Compound, Symmetry, System, Method, Remark, Result, lab value
Hf4Pb2C3, "P-6m2, #187", non-spin-polarized, r²SCAN, -, ΔEf -0.81 eV atom⁻¹, -
Sr15Be(O2)16, "Cm, #8", -, r2SCAN0, -, net magnetic moment μ 0.00 μB per atom, -
Ca3Ga2Hf2SiO12, "I4_1/acd, #142", -, r²SCAN, -, cell volume per atom 12.3 Å³ per atom, -
Sc6Nb2C7, "Fm-3m, #225", -, r2SCANh, -, cell volume per atom 12.9 Å³ per atom, -
CsGdNi4Si4, "P4/mmm, #123", -, r²SCAN, the magnetic order is undecided, net magnetic moment μ 0.00 μB per atom, -
cubic BaSnO3, "Pm-3m, #221", -, r²SCAN, -, electronic part of the relative permittivity at the r²SCAN level 4.35, "electronic permittivity 3.3 (cubic perovskite, single crystal)"
BiGaO3, "Pcca, #54", -, HSE06, -, net magnetic moment μ 0.00 μB per atom, -
NaLuF4, "P3, #143", -, r²SCAN, -, shear modulus μ 48 GPa; E 123 GPa, -
Nd2CuGa3, "Imm2, #44", -, r²SCAN, -, compression modulus 79 GPa, -
Sr3Ag2S4, R-3m, -, "the study of doping limits (r2SCAN+rVV10, against HSE06's band edges)", -, p-type Fermi-level pinning energy above the valence-band maximum 0.31 eV; n-type doping limit below the conduction band minimum 1.05 eV; minimum of the electron and hole doping limits 0.31 eV, -
MgTa2N, "P6_3/mmc, #194", -, r²SCAN, -, compression modulus 147 GPa, -
YBiMgSiO6, "Pc, #7", -, HSE06, -, calculated band gap Eg 4.24 eV, -
ordered Zr3Ge0.5Si0.5, "Amm2, #38", (013) facet, r²SCAN, -, E_surf 1.63 J/m2, -
KYThTiO6, P4/nmm, -, r2SCAN+rVV10, -, compression modulus 128 GPa, -
Ta2Co9Ga, "P-3m1, #164", -, r²SCAN, -, cell volume per atom 11.7 Å³ per atom, -
SnTa3S6, "P6_3/mcm, #193", -, r²SCAN, -, net magnetic moment μ 0.00 μB per atom, -
V2CrB6, P6/mmm, -, revTPSS, the magnetic order is undecided, net magnetic moment μ 0.11 μB per atom, -
TiMnCo, "Cmcm, #63", (112) facet, r²SCAN, -, WF 3.73 eV, -
ordered In0.5Al1.5O3, "R3, #146", -, HSE06, -, calculated lowest direct bandgap 5.61 eV, -
Lu3TiO6, Ia-3, -, r2SCAN+U, -, compression modulus 168 GPa, -
Nb35WN18, "Cm, #8", (100) facet, r²SCAN, -, E_surf 3.11 J/m2, -
ordered Ta0.5Nb0.5, "P4/nmm, #129", (113) facet, r²SCAN, -, E_surf 2.72 J/m2, -
Li2MgZnP2, I-42d, -, r²SCAN, -, net magnetic moment μ 0.00 μB per atom, -
Ni3CoTe8, "C2/m, #12", -, r²SCAN, -, compression modulus 39 GPa, -